Calculated properties

According to DFT (PBEsol), Li_Si in yttrium disilicide (YSi2) (space group No. 191) (Li doping level: 6.25%) has a density of states within about 0.4 eV of the Fermi energy of 0.455 states/eV per atom.

At the DFT (PBEsol) level, Ti3Pt3Ge2Si (space group Imm2) shows a calculated electronic band gap of 0.90 eV.

At the DFT (LDA) level, A15 Nb3Ga (space group Pm-3n) (remark: doubtful: it includes the strain energy of another functional's geometry) shows a heat of formation of -0.20 eV per atom.

At the rev-vdW-DF2 level, Ta6WMo5(001) (space group No. 71) (film 20.3 angstroms in thickness) shows a density of states within about 0.2 eV of the Fermi energy of 0.751 states/eV per atom.

According to mBEEF, K2AuI2Br3 (space group P1) (remark: doubtful: it includes the strain energy of another functional's geometry) has a heat of formation of -1.12 eV per atom.

At the WC level, Ga_B in Rb3BAs2 (space group No. 15) (Ga doping level: 25%) shows a calculated largest Eg near the Fermi energy of 1.111 eV and a calculated HOMO-LUMO gap of 1.111 eV.

According to hybrid DFT (HSE06), Ge_Al in Ir3RhAl4 (space group No. 139) (1/16 substitution) has a substitution energy E_sub of 2.62 eV.

According to HISS, GdCuAl4Ge2 (space group No. 12) has a net magnetization of 0.88 μB/atom.

At the hybrid DFT (HSE06) level, FeNi4Al(100) (space group No. 12) (film 3.8 angstroms in thickness) shows a net magnetization of 1.04 μB/atom.

According to DFT (LDA), Cr_W in WPd3Cu2 (space group No. 123) (1/4 substitution) (remark: doubtful: it includes the strain energy of another functional's geometry) has a substitution energy E_sub of 0.56 eV.

According to hybrid DFT (HSE06), a neutral Sn vacancy (site 4 of 7) in Sn7Ge9 (space group Cm) (48-atom cell) has a calculated HOMO-LUMO gap of 0.000 eV.

At the hybrid DFT (HSE06) level, FeCo2Ga (space group No. 225) shows a density of states within about 0.4 eV of the Fermi energy of 0.512 states/eV per atom, a spin polarisation near the Fermi level of -49.85 % and a largest local magnetic moment (spin contribution) of 3.166 μB.

According to DFT (PBEsol), the (001) surface of RbSb2Se4 (space group P-1) (9.3 Å film) has an E_vac − E_VBM of 4.98 eV.

At the rVV10 level, HfZr2PdNiCuAl3 (space group No. 6) shows a density of states within about 0.4 eV of the Fermi energy of 0.632 states/eV per atom.

At the DFT (PBEsol) level, Co_Bi (site 2 of 2) in rhombohedral barium bismuthate (1/6 substitution) (remark: doubtful) shows a substitution energy E_sub of 1.29 eV.

According to DFT (r2SCAN), CaMnOS(100) (space group No. 36) (film 7.5 angstroms in thickness) (remark: not the ground state; doubtful: the cells may differ in a second way, such as a distortion that only some of them made, so their differences needn't come from the stated change) has a CBM depth below vacuum of 2.29 eV.

At the TASK level, a neutral Rb vacancy (8-fold site) in Rb4MnBr6 (space group R-3c) (44-atom cell) shows a net spin magnetic moment per cell of 18.99 μB and a largest local magnetic moment (spin contribution) of 4.581 μB.

According to r2SCAN-L, Pd2NiAu (space group No. 123) has a density of states within about 0.4 eV of the Fermi energy of 0.886 states/eV per atom, a spin polarisation near the Fermi level of -58.80 % and a largest local magnetic moment (spin contribution) of 0.950 μB.

At the r2SCAN+rVV10 level, a sheet of CoI3 (space group R-3) (3 layers) shows a mean NN distance of 2.590 angstrom, a separation of the outermost nuclei along the surface normal of 15.90 angstrom and a mean interlayer distance of 6.483 angstrom.

At the DFT (r2SCAN) level, ZnSb2(001) (space group No. 14) (film 8.6 angstroms in thickness) shows a surface energy per unit area of 0.47 J m⁻².

According to DFT (LDA), a sheet of ZrMoSe4 has an E_vac − E_VBM of 6.18 eV.

According to r2SCAN+rVV10, Mn substituting for Ni in L12 PtNi3 (space group Pm-3m) (1 in 24) has a substitution energy E_sub of -0.94 eV.

According to optB86b-vdW, the (100) surface of Sn2Te5 (space group C2/m) (17.5 Å film) has an E_vac − E_VBM of 4.78 eV.

According to DFT (PBEsol), Ba2Mg3Pt2 (space group No. 12) has a heat of formation of -0.58 eV per atom.